ordered Mg$_{0.25}$Hg$_{0.75}$O (space group Cmcm)
functional: r2SCAN
m$_{e}$*: 0.30 m_0

AlGa$_{3}$O$_{4}$F$_{4}$ (space group P-6m2)
functional: LDA
m$_{e}$*: 0.34 m_0

RbScZnBr$_{4}$Cl$_{2}$ (space group C2)
functional: r2SCAN
remark: doubtful
m$_{e}$*: 1.66 m_0

Fr$_{2}$AgYBr$_{2}$Cl$_{4}$ (space group I4/mmm)
functional: TM
m$_{e}$*: 0.34 m_0

LiScSSe (space group Cc)
functional: r2SCAN
m$_{e}$*: 1.11 m_0

Na$_{2}$LiAu$_{3}$C$_{6}$ (space group R32)
functional: HSE06
m$_{e}$*: 0.33 m_0

Cu$_{2}$AgVTe$_{4}$ (space group P-42m)
functional: r2SCAN
remark: doubtful
m$_{e}$*: 2.52 m_0

Sr$_{2}$Sc$_{2}$Si$_{2}$PN$_{5}$ (space group P1)
functional: r2SCAN
m$_{e}$*: 1.94 m_0

CsMgAuTe$_{2}$ (space group Cmme)
functional: AM05
m$_{e}$*: 0.39 m_0

ScYSe$_{3}$ (space group P2$_{1}$/m)
functional: r2SCAN
remark: doubtful
m$_{e}$*: 0.88 m_0

K$_{2}$AgI$_{2}$Br (space group Immm)
functional: r2SCAN
m$_{e}$*: 0.34 m_0

SnPbCl$_{2}$I$_{2}$ (space group P-1)
functional: LDA
m$_{e}$*: 0.36 m_0

KInS2 (space group I-4m2)
functional: AK13
m$_{e}$*: 0.53 m_0

CaYAsS (space group R3m)
functional: r2SCAN
m$_{e}$*: 0.31 m_0

Na$_{4}$AuHCl$_{2}$ (space group P2/m)
functional: mTASK
m$_{e}$*: 0.40 m_0

CaTi2S5 (space group C2)
functional: r2SCAN
remark: doubtful: the gap is so narrow that the bands may be inverted
m$_{e}$*: 1.41 m_0

Sc2S2Te (space group Immm)
functional: LDA
m$_{e}$*: 0.68 m_0

RbTlSe (space group R3m)
functional: MS0
m$_{e}$*: 0.67 m_0

ordered Sn$_{0.8}$Ge$_{0.2}$Te (space group I4)
functional: HISS
m$_{e}$*: 0.21 m_0

Ra$_{4}$TeSeF$_{4}$ (space group Cmmm)
functional: PBEsol
m$_{e}$*: 0.23 m_0

K2SrMgP2 (space group P-4m2)
functional: mBJ
m$_{e}$*: 0.30 m_0

Al$_{3}$PAs$_{2}$ (space group I-4m2)
functional: PBEsol
remark: doubtful
m$_{e}$*: 0.31 m_0

SnPbMg$_{2}$SeTe$_{3}$ (space group Pm)
functional: r2SCAN
remark: doubtful
m$_{e}$*: 0.26 m_0

LaLuS$_{3}$ (space group Cmcm)
functional: PBEsol
m$_{e}$*: 0.52 m_0

CuInGa$_{4}$Te$_{8}$ (space group P-42m)
functional: r²SCAN+rVV10
remark: doubtful
m$_{e}$*: 0.23 m_0

MgGe$_{2}$S$_{2}$Se (space group Immm)
functional: r2SCAN
m$_{e}$*: 0.19 m_0

MgCdH$_{2}$O$_{2}$F$_{2}$ (space group Pm)
functional: r2SCAN
m$_{e}$*: 0.45 m_0

Pb$_{3}$SrO$_{4}$ (space group Cmmm)
functional: optB88-vdW
remark: doubtful: the gap is so narrow that the bands may be inverted
m$_{e}$*: 0.11 m_0

HfSn$_{2}$S$_{5}$Se (space group Cm)
functional: optB88-vdW
remark: doubtful: the gap is so narrow that the bands may be inverted
m$_{e}$*: 0.65 m_0

LaCuSeTe (space group R-3m)
functional: r2SCAN
m$_{e}$*: 0.27 m_0

Na$_{2}$TeO$_{3}$ (space group P321)
functional: PBEsol
m$_{e}$*: 1.08 m_0

KZnSb (space group F-43m)
functional: mTASK
remark: doubtful: the gap is so narrow that the bands may be inverted
m$_{e}$*: 0.02 m_0